Computed values

formula, case, theory, remark, result
wurtzite-type Al₀.₇₅Sc₀.₂₅N doped with magnesium on 2.08% of the cation sites and oxygen on 2.08% of the anion sites, "0 GPa, one Al₃₅Sc₁₂MgN₄₇O quasirandom supercell, lowest of the unconstrained ferroelectric switching paths found, 48 formula units", r2SCAN+rVV10, not checked against measurements, energy barrier for polarization reversal 75.6 meV per formula unit
"Hf₀.₅Zr₀.₅O₂:Al (Pca2₁, 6.25% cation-site substitution, 1.56% of O sites vacant for charge balance)", "+1% biaxially strained (111) film, disorder represented by a single Hf₁₅Zr₁₅Al₂O₆₃ SQS, concerted polarization flip along the tetragonal pathway", DFT (LDA), not checked against measurements; the tetragonal structure is distorted, "energy barrier for polarization reversal 48.3 meV per formula unit; end-point energy difference of the switching path (final minus initial) at fixed dopant arrangement 38.9 meV per formula unit; spontaneous polarisation along c, taken as half the switched charge 45.2 μC/cm²"
wurtzite AlN with Gd on 16.7% of the cation sites, "(0001) film at +2% biaxial strain, one quasi-random Al40Gd8N48 cell, uniform polarization reversal through the layered hexagonal structure", DFT (PBEsol), not checked against measurements, energy barrier for polarization reversal 268.0 meV per formula unit; end-point energy difference of the switching path (final minus initial) at fixed dopant arrangement 4.3 meV per formula unit
wurtzite Ga0.75Sc0.25N with Y on 8.33% of the cation sites, "stress-free, one quasi-random Ga32Sc12Y4N48 cell, uniform polarization reversal through the layered hexagonal structure", DFT (PBEsol), not checked against measurements, energy barrier for polarization reversal 198.4 meV per formula unit; end-point energy difference of the switching path (final minus initial) at fixed dopant arrangement 7.8 meV per formula unit
"Ga–Sc co-doped polar o-phase ZrO₂ (Pca2_1) with Ga on 3.12% and Sc on 3.12% of cation sites, compensated by vacancies on 1.56% of O sites", "stress-free boundary conditions, one quasirandom Zr₃₀GaScO₆₃ simulation cell, whole-cell polarization switching that swaps polar and spacer layers", DFT (r2SCAN), not checked against measurements, "energy barrier for polarization reversal 34.5 meV per formula unit; end-point energy difference of the switching path (final minus initial) at fixed dopant arrangement 19.4 meV per formula unit; spontaneous polarisation along c, taken as half the switched charge 45.5 μC/cm²"
"polar orthorhombic (Pca21) HfO2 with Y on 6.25% of the cation sites, compensating vacancies on 1.56% of the O sites and uncompensated vacancies on 3.12% of the O sites", "stress-free, one quasi-random Hf30Y2O61 cell, lowest unconstrained path found for polarization reversal in 32 formula units", DFT (PBEsol), not checked against measurements; an electronic state is unsure; the saddle is unconfirmed; a path that begins at a vacancy wasn't tried, energy barrier for polarization reversal 50.2 meV per formula unit
polar orthorhombic (Pca21) Hf₀.₅Zr₀.₅O₂ with In on 12.5% of the cation sites and Ta on 12.5% of the cation sites, "fully relaxed, one Hf₁₂Zr₁₂In₄Ta₄O₆₄ SQS, uniform shift-across (SA) switching path through Pbcm, O passing through the cation planes", HSE06 on r2SCAN+rVV10 geometries, not checked against measurements, energy barrier for polarization reversal 168.3 meV per formula unit
"HfO₂:Al (Pca2₁, 6.25% cation-site substitution, 1.56% of O sites vacant for charge balance)", "(111) thin film, in-plane biaxial strain +1%, one Hf₃₀Al₂O₆₃ quasirandom supercell, homogeneous ferroelectric switching along the Pbcm path in which O²⁻ penetrates the cation planes", DFT (r2SCAN), not checked against measurements, "energy barrier for polarization reversal 181.4 meV per formula unit; end-point energy difference of the switching path (final minus initial) at fixed dopant arrangement 16.8 meV per formula unit; spontaneous polarisation along c, taken as half the switched charge 75.9 μC/cm²"
polar orthorhombic (Pca21) Hf0.5Zr0.5O2 with Mg on 3.12% of the cation sites and compensating vacancies on 1.56% of the O sites, "(111) film at +2% biaxial strain, one quasi-random Zr16Hf15MgO63 cell, uniform polarization reversal with the polar and spacer layers swapping roles", DFT (r2SCAN), not checked against measurements; another path to the same state is lower, energy barrier for polarization reversal 45.7 meV per formula unit
wurtzite GaN with Mg on 12.5% of the cation sites and compensating vacancies on 4.17% of the N sites, "stress-free, one quasi-random Ga42Mg6N46 cell, lowest unconstrained path found for polarization reversal in 48 formula units", DFT (LDA), not checked against measurements, energy barrier for polarization reversal 95.5 meV per formula unit
"HfO₂:Co (Pca2₁, 3.12% cation-site substitution, 1.56% of O sites vacant for charge balance)", "stress-free boundary conditions, one quasirandom Hf₃₁CoO₆₃ simulation cell, whole-cell polarization switching that swaps polar and spacer layers", HSE06 on r2SCAN+rVV10 geometries, "not checked against measurements; may be too low, as this method's own top may lie elsewhere; another path to the same state is lower", energy barrier for polarization reversal 59.7 meV per formula unit
polar orthorhombic HfO₂ (space group Pca2₁), "(111) film, ε_biax = -2%, homogeneous ferroelectric switching with a tetragonal intermediate structure", DFT (r2SCAN), not checked against measurements, "energy barrier for polarization reversal 64.4 meV per formula unit; spontaneous polarisation along c, taken as half the switched charge 56.1 μC/cm²"
wurtzite-type AlN, "(0001) film strained biaxially by 0%, single-domain switching through the nonpolar layered hexagonal structure", DFT (LDA), not checked against measurements, energy barrier for polarization reversal 405.3 meV per formula unit
"Hf₀.₅Zr₀.₅O₂:La (Pca2₁, 6.25% cation-site substitution, 1.56% of O sites vacant for charge balance)", "(111) layer, +1% biaxial strain, one quasi-random Hf₁₅Zr₁₅La₂O₆₃ structure, lowest polarization-inversion path found with no constraint on the path, 32 formula units", r2SCAN+rVV10, not checked against measurements; may be too low, energy barrier for polarization reversal 31.8 meV per formula unit
w-ZnO:Cd with Cd at 33.3% of cation sites, "0 GPa, one Zn₃₂Cd₁₆O₄₈ quasirandom supercell, lowest of the unconstrained ferroelectric switching paths found, 48 formula units", DFT (PBEsol), not checked against measurements, energy barrier for polarization reversal 50.5 meV per formula unit
wurtzite AlN with Sc on 41.7% of the cation sites, "(0001) film at +2% biaxial strain, one quasi-random Al28Sc20N48 cell, uniform polarization reversal through the layered hexagonal structure", DFT (r2SCAN), not checked against measurements, energy barrier for polarization reversal 81.7 meV per formula unit; end-point energy difference of the switching path (final minus initial) at fixed dopant arrangement -2.0 meV per formula unit